According to SevenNet-0 (machine-learned potential), hexagonal GaPt2La [P6_3/mmc] has a lowest q = 0 optical phonon frequency ν_opt (minus sign if imaginary) of 39.08 1/cm.
At the PET-OMat-S (machine-learned potential) level, Sb4MnSe8 [R-3m] shows a lowest q = 0 optical phonon frequency ν_opt (minus sign if imaginary) of 33.35 1/cm.
According to r2SCAN+D3(BJ), oxammite (C2H10N2O5) has a lowest q = 0 optical phonon frequency ν_opt (minus sign if imaginary) of 68.40 1/cm.
At the SevenNet-0 (machine-learned potential) level, In3IrO [R-3c] shows a lowest q = 0 optical phonon frequency ν_opt (minus sign if imaginary) of -81.08 1/cm.
At the DFT-PBEsol level, hexagonal Hf3YN4 [P6_3/mmc] shows a lowest q = 0 optical phonon frequency ν_opt (minus sign if imaginary) of 51.25 1/cm.
At the DFT-PBEsol level, trigonal AlSrGeH [P3m1] ((10-10)-plane biaxial strain: -1%) shows a lowest q = 0 optical phonon frequency ν_opt (minus sign if imaginary) of 123.9 1/cm.
According to DFT-PBEsol, cubic Cd3V [Pm-3m] has a lowest q = 0 optical phonon frequency ν_opt (minus sign if imaginary) of 96.90 1/cm.
At the DFT-PBEsol level, trigonal LaCu3As2 [P-3m1] shows a lowest q = 0 optical phonon frequency ν_opt (minus sign if imaginary) of 80.06 1/cm, a reflectance at 589 nm of 51.15 %, a 589 nm refractive index of 3.722, an optical constant k at λ = 589 nm of 2.860, a 193 nm refractive index of 1.891 and an optical constant k at λ = 193 nm of 2.100.
At the EAM (force field) level, tetragonal Cu4Ag3 [I4/mmm] (remark: doubtful: it relaxed to a cell whose proportions differ from the given one's by over 8%) shows a lowest q = 0 optical phonon frequency ν_opt (minus sign if imaginary) of 63.59 1/cm.
At the HSEsol level, orthorhombic Al2Ga3Ti3 [Pmmm] shows a lowest q = 0 optical phonon frequency ν_opt (minus sign if imaginary) of 121.4 1/cm.
At the DFT-PBEsol level, tetragonal MgBa4O5 [I4/m] shows a lowest q = 0 optical phonon frequency ν_opt (minus sign if imaginary) of -224.1 1/cm, an average high-frequency dielectric constant of 4.410, a polarization-averaged long-wavelength refractive index of 2.100 and a linear birefringence (e-ray index minus o-ray index) of 0.010.
According to MACE-MPA-0+D3(BJ) (machine-learned potential), monoclinic C30H10F6N2O4S2 [P2_1/c] (pressure: 4 GPa) has a lowest q = 0 optical phonon frequency ν_opt (minus sign if imaginary) of 42.27 1/cm.